DFT results

RbGeIO6 (No. 149) by r²SCAN+rVV10 → density ρ 4.56 g/cm³, energy above the lowest-energy combination of other phases 28 meV per atom, atomisation energy per atom 3.81 eV atom⁻¹
NiBe9 (No. 160), NM calculation by r²SCAN → density ρ 2.84 g/cm³, atomisation energy per atom 3.93 eV atom⁻¹, electronic DOS g(EF) 0.15 per eV per atom
Sc2Ti3Co9Al5 (No. 160) by GGA-PBE → density ρ 5.96 g/cm³, energy above the lowest-energy combination of other phases 35 meV per atom, atomisation energy per atom 5.09 eV atom⁻¹, electronic DOS g(EF) 0.15 per eV per atom
CoF2 (C2/m) by r²SCAN+U → density ρ 4.54 g/cm³, energy above the lowest-energy combination of other phases 56 meV per atom [measured: CoF2 (tetragonal, P42/mnm): density 4.46 g/cm³]
UNpFeB6 (Pbam) by r²SCAN → density ρ 10.62 g/cm³, energy above the lowest-energy combination of other phases 39 meV per atom, atomisation energy per atom 6.24 eV atom⁻¹, electronic DOS g(EF) 0.35 per eV per atom
OsBe3 (No. 139) by r²SCAN → density ρ 9.54 g/cm³, atomisation energy per atom 5.20 eV atom⁻¹
Li2Pd3O7 (No. 165) by r²SCAN → density ρ 5.45 g/cm³, energy above the lowest-energy combination of other phases 65 meV per atom, atomisation energy per atom 3.85 eV atom⁻¹
TlYZrS6 (No. 44) by r²SCAN+rVV10 → density ρ 4.62 g/cm³, energy above the lowest-energy combination of other phases 22 meV per atom, atomisation energy per atom 4.85 eV atom⁻¹
LaBi3O4Te2 (P-1) by r²SCAN+D4 → density ρ 8.74 g/cm³
BaSmIr (No. 62) by r²SCAN → density ρ 8.97 g/cm³, electronic DOS g(EF) 0.58 per eV per atom
Li5PO (C2/m) by r²SCAN+rVV10 → density ρ 1.68 g/cm³, energy above the lowest-energy combination of other phases 36 meV per atom, atomisation energy per atom 3.35 eV atom⁻¹
Sr2CrMoO6 (No. 139) by r²SCAN → density ρ 5.82 g/cm³, energy above the lowest-energy combination of other phases 7 meV per atom, atomisation energy per atom 5.74 eV atom⁻¹, electronic DOS g(EF) 0.20 per eV per atom
Na2MnTeO6 (No. 14) by GGA-PBE → density ρ 4.99 g/cm³, energy above the lowest-energy combination of other phases 99 meV per atom, atomisation energy per atom 4.11 eV atom⁻¹
RhRuO4 (No. 109) by r²SCAN → density ρ 7.12 g/cm³, atomisation energy per atom 4.95 eV atom⁻¹, electronic DOS g(EF) 0.414 per eV per atom
Cr2O3F (Cc) by r²SCAN+U → density ρ 4.75 g/cm³, electronic DOS g(EF) 0.232 per eV per atom
BaS2O3 (No. 2) by r²SCAN+rVV10 → density ρ 3.71 g/cm³, atomisation energy per atom 4.82 eV atom⁻¹
HfOSe (No. 198) by r²SCAN+rVV10 → density ρ 9.38 g/cm³, energy above the lowest-energy combination of other phases 46 meV per atom, atomisation energy per atom 6.74 eV atom⁻¹
LaO(OH) (No. 186) by r²SCAN+rVV10 → density ρ 5.80 g/cm³, energy above the lowest-energy combination of other phases 122 meV per atom, atomisation energy per atom 5.76 eV atom⁻¹ [measured: LaO(OH) (monoclinic, P21/m): density 5360 kg/m³]
Bi2O3 (No. 198) by r²SCAN+rVV10 → density ρ 8.53 g/cm³, energy above the lowest-energy combination of other phases 86 meV per atom, atomisation energy per atom 3.99 eV atom⁻¹ [measured: Bi2O3 (P21/c): cohesive energy 3.61 eV per atom (heats of formation); Bi2O3 (bismite, P21/c): density 9200 kg/m³ (298 K)]
Na3Fe5Mo2O10 (No. 2) by r²SCAN+U → density ρ 5.40 g/cm³, energy above the lowest-energy combination of other phases 39 meV per atom
ScAu2 (No. 139) by r²SCAN → density ρ 13.27 g/cm³, energy above the lowest-energy combination of other phases -94 meV per atom, atomisation energy per atom 4.50 eV atom⁻¹, electronic DOS g(EF) 0.34 per eV per atom
Lu3RhAg2Sn3 (No. 189) by r²SCAN → density ρ 10.29 g/cm³, atomisation energy per atom 4.41 eV atom⁻¹, electronic DOS g(EF) 0.276 per eV per atom
BaZnO2 (No. 122), NM calculation by r²SCAN+U → density ρ 6.19 g/cm³
KCr2F6 (No. 2) by r²SCAN+U → density ρ 3.19 g/cm³, energy above the lowest-energy combination of other phases 10 meV per atom